{"formula": "rock-salt AgBr", "sg": "Fm-3m", "xc": "DFT-PBEsol", "Voigt-Reuss-Hill Poisson ratio ν_VRH": 0.406, "speed of sound (longitudinal, polycrystalline) [km/s]": 3.125, "transverse wave speed cT in a polycrystalline solid [km/s]": 1.245, "Debye temperature derived from elastic moduli [K]": 148.1, "lab value": "Poisson's ratio = 0.401 (isotropic-solid value), longitudinal speed of sound = 3.06 km/s (low temperature, LA phonon velocity near zone centre), Debye temperature = 150 K"}
{"formula": "MgCd3Sn4O8", "sg": "P3m1, No. 156", "xc": "DFT-PBEsol", "ρ_calc [g cm⁻³]": 6.204, "average nearest-neighbor distance [Å]": 2.096, "a [Å]": 7.360, "cell parameter along the c axis [Å]": 5.502, "average nearest-neighbor distance at the 4-coordinate Sn site [Å]": 2.232}
{"formula": "C (carbon)", "sg": "R-3, No. 148", "xc": "DFT-PBEsol", "a [Å]": 6.318, "cell parameter along the c axis [Å]": 3.846, "ρ_calc [g cm⁻³]": 3.600, "average nearest-neighbor distance [Å]": 1.494, "lab value": "C (lonsdaleite, P63/mmc): density = 3.51 g/cm³"}
{"formula": "Al10P8SbAs", "sg": "Pm, No. 6", "case": "cell parameters taken from Ga10P8SbAs", "xc": "HSE03", "remark": "doubtful: the step to a band edge, which was taken from another method's bands, may not hold here", "calculated VBM–CBM gap [eV]": 0.94}